With DD-RSH-CAM+SOC, we obtain for Hf3SnO8 (space group Immm, no. 71) a calculated band-gap energy of 5.87 eV.
Calculations on CdSr2PAs (space group P21/m, no. 11) with MACE-MPA-0 (machine-learned potential) yield a bulk modulus K of 42 GPa.
With PET-MAD-S 1.6 (machine-learned potential), we obtain for Rb2PoCl6 (space group Fm-3m) a minimum optical phonon frequency ω_min at the Γ point (imaginary modes negative) of -28.65 cm-1.
With HSE06+D3, we obtain for lead tetrachloride (space group I-42m, no. 121) (P = 6 GPa) a lattice constant a of 4.894 Å, a cell parameter along the c axis of 10.07 Å, a crystallographic density D_x of 4.808 g/cc, a mean nearest-neighbor separation of 2.353 Å, a smallest first-neighbour distance of chlorine of 2.353 Å and a d_max from Cl to its first coordination shell of 2.353 Å.